First-principles data

Task: estimate the r2SCAN+U result for Ga1 O6 Sr2 W1 (#14).
Answer: average net Bader charge per Sr atom 1.63 e, average net Bader charge per Ga atom 2.05 e, average net Bader charge per W atom 2.83 e and average net Bader charge per O atom -1.36 e

Q: What does r2SCAN+rVV10 give for Bi2 Li2 Na2 Sr1 (#166)?
A: The NN Li–Bi separation is 2.86 Å, the NN Na–Li separation is 3.25 Å and the NN Sr–Bi separation is 3.55 Å.

Q: What does r2SCAN meta-GGA give for B6 Nb2 Ta2 Ti1 (#65)?
A: The bandgap calculated with spin–orbit coupling (SOC) is 0.00 eV.

Task: estimate the r2SCAN meta-GGA result for Sc2Mn2Si2C (C2/m).
Answer: ΔHf -0.61 eV per atom

Task: estimate the r2SCAN+rVV10 result for Sb3 Se4 (#12).
Answer: incompressibility 36 GPa

Q: What does r2SCAN+rVV10 give for Ag1 I5 Li4 (#156)?
A: The average net Bader charge per Li atom is 0.89 e, the average net Bader charge per Ag atom is 0.34 e and the average net Bader charge per I atom is -0.78 e.

Task: estimate the r2SCAN meta-GGA result for Tc1 Zr3 (#71).
Answer: ⟨ε2^inter⟩ (800–2500 nm) 35

Q: What does HSE06 hybrid DFT give for Hg1 O9 Ra3 Ta2 (#164)?
A: The computed bandgap is 4.69 eV.

Q: What does r2SCAN+U+rVV10 give for VHCl4 (C2/c)?
A: The mean V Bader volume is 9.3 Å³, the mean H Bader volume is 2.7 Å³ and the mean Cl Bader volume is 28.3 Å³.

Task: estimate the r2SCAN meta-GGA result for Hf3Zn2 (P4/mmm).
Answer: NN Hf–Zn separation 2.83 Å and NN Hf–Hf separation 3.11 Å

Task: estimate the r2SCAN meta-GGA result for Li1 O12 Ru2 Sr6 (#12).
Answer: magnetic moment per atom 0.00 μB per atom

Task: estimate the r2SCAN meta-GGA result for YRhGa3Ge (I4mm).
Answer: mean Y Bader volume 15.7 Å³, mean Rh Bader volume 21.0 Å³, mean Ga Bader volume 16.8 Å³ and mean Ge Bader volume 23.0 Å³

Task: estimate the r2SCAN meta-GGA result for Ca3 Ge7 Ru2 (#65).
Answer: computed bandgap 0.00 eV

Task: estimate the r2SCAN meta-GGA result for Au6 In1 (#123).
Answer: perceptual lightness L* 89, a* coordinate in CIELAB color space 2, yellowness (b*) 20 and chroma (C*ab) 20

Task: estimate the r2SCAN+U result for F8 Ni1 Pt2 (#12).
Answer: incompressibility 63 GPa

Q: What does r2SCAN+U give for Ni1 O4 Pt1 Zn1 (#74)?
A: The magnetic moment per atom is 0.00 μB per atom.